SrCaPt2Ga2 (space group P-3m1) (on the lattice of SrYPt2Ga2) was studied in r²SCAN, where its c-axis resistivity–mean free path product equals 42.66 10⁻¹⁶ Ω m².
Within GGA-PBEsol, NbPdGe (space group P63mc) (on the lattice of HfPdGe) is found to have a c-axis resistivity–mean free path product of 12.72 10⁻¹⁶ Ω m².
Within r²SCAN, tetragonal Zr₄GeSi (space group I422) is found to have a c-axis resistivity–mean free path product of 11.52 10⁻¹⁶ Ω m².
LaRh2P2 (space group I4/mmm) was studied in r²SCAN, where its c-axis resistivity–mean free path product equals 13.66 10⁻¹⁶ Ω m².
Within GGA-PBEsol, tetragonal ZrVSi (space group P4/nmm) (fixed NbVSi cell) is found to have a c-axis resistivity–mean free path product of 20.64 10⁻¹⁶ Ω m².
Within GGA-PBEsol, trigonal GeSiC (space group P3m1) (at 6 GPa) is found to have a c-axis resistivity–mean free path product of 16.99 10⁻¹⁶ Ω m².
hexagonal YZrB₄ (space group P6/mmm) ((1,1) superlattice) was studied in r²SCAN, where its c-axis resistivity–mean free path product equals 15.52 10⁻¹⁶ Ω m².
hexagonal CaZnGe (space group P6₃/mmc) was studied in GGA-PBEsol, where its c-axis resistivity–mean free path product equals 107.6 10⁻¹⁶ Ω m².
Within r²SCAN, tetragonal ZrTi₂InB (space group P4/mmm) is found to have a c-axis resistivity–mean free path product of 15.55 10⁻¹⁶ Ω m².
Within r²SCAN, tetragonal TaAu₃Al₂ (space group P4/mmm) is found to have a c-axis resistivity–mean free path product of 14.06 10⁻¹⁶ Ω m².
Within GGA-PBEsol, rutile-type iridium oxide is found to have a c-axis resistivity–mean free path product of 15.54 10⁻¹⁶ Ω m².
SrCd2Ga2 (space group I4/mmm) was studied in r²SCAN, where its c-axis resistivity–mean free path product equals 11.38 10⁻¹⁶ Ω m².